Task: estimate the PBEsol ΔSCF on r2SCAN+rVV10 geometries result for a C atom (bonded to 3 C and Al; one of 3 alike) of intact adsorbed Al(tBu)3 on α-cristobalite SiO2(101) surface with 4.9 single silanol groups per nm² (surface coverage 0.61 nm⁻²) (remark: not checked against measurements).
Answer: core-level C 1s binding-energy shift (relative to C bonded to 3 C and Al in gaseous Al(tBu)3) -0.82 eV